Simulation summary

1. K2GeH2 [P-1]: r2SCAN volume per atom 30.2 Å3/atom
2. Ti3ReO8 [P2/m], gap: HSE06, wavelength: 248, period: 100, width: 30, height: 150: r2SCAN with the gap of HSE06, with independent particles real part of the film's complex refractive index at 248 nm 3.08, optical constant k of the film at 248 nm 1.45
3. Na3Li3As2 [Cmce], temperature: 300: r2SCAN lattice thermal conductivity along the most conductive direction at 300 K (BTE, r2SCAN) 0.87 W m-1 K-1, κ_L (avg., isotopically pure, 300 K, r2SCAN-BTE) 0.86 W m-1 K-1, proportion of heat-carrying phonon scattering due to four-phonon interactions in an r2SCAN BTE calculation at 300 K 28.0 %, phonon mean free path at which the normalized cumulative κ_L reaches 0.5 (BTE with r2SCAN, T = 300 K) 3.9 nm, r2SCAN-BTE κ_l ∥ a at 300 K 0.84 W m-1 K-1, lattice contribution to the thermal conductivity along b at 300 K (Boltzmann transport, r2SCAN meta-GGA) 0.86 W m-1 K-1
4. Ti3WO [P4/mmm]: r2SCAN (remark: the magnetic order is undecided) maximum on-site magnetic moment 0.44 μ_B, saturation magnetic polarisation J_s 0.00 T, spin polarization ratio at the Fermi energy (absolute value) 0.00 %, energetic preference for ferromagnetism over the lowest-lying alternative ordering -4 meV per magnetic atom
5. NbTeI3 [P2/c]: r2SCAN+rVV10 volume per atom 35.7 Å3/atom
6. Co6AlGe(001) surface [P4/mmm]: r2SCAN E_vac − E_F 4.34 eV
7. Ta2W3Si10 [C2/m], (114) surface: r2SCAN surface energy σ 2.38 J/m²
8. La2Be2SiO7 [P2_1]: r2SCAN lattice thermal conductivity along the most conductive direction at 300 K (BTE, r2SCAN) 4.23 W m-1 K-1
9. Na2Hf3O6(O2) [C2/m]: HSE06 net magnetization 0.00 μB/atom
10. Cs2PbGe(3-2-12) surface [R3]: r2SCAN (remark: may be polar) surface energy σ 0.23 J/m²
11. LaGa2AlN4 [P3121]: r2SCAN total (electronic + ionic) dielectric constant 16.3
12. ScAlTeO6 [P-31c]: r2SCAN volumetric mass density 5.04 g/cc, energy relative to the most stable decomposition products 24 meV atom⁻¹, cohesive energy of the solid 5.51 eV per atom
13. tetragonal pentamolybdenum trisilicide(301) surface [I4/mcm]: r2SCAN E_vac − E_F 4.42 eV
14. ilmenite TiSnO3: r2SCAN+rVV10 volumetric mass density 4.69 g/cc, energy relative to the most stable decomposition products 27 meV atom⁻¹, cohesive energy of the solid 5.97 eV per atom
15. 3R-niobium(IV) sulfide [R3m]: r2SCAN transparency bandwidth above the lowest plasmon energy 0.40 eV, hyperbolic bandwidth 0.36 eV, chroma C* 12, lightness in CIE L*a*b* colour space 59, CIE a* 1, b* (yellowness/blueness) -12
16. Cu3Pt6SiB3S14 [P222_1]: PBEsol net magnetization 0.00 μB/atom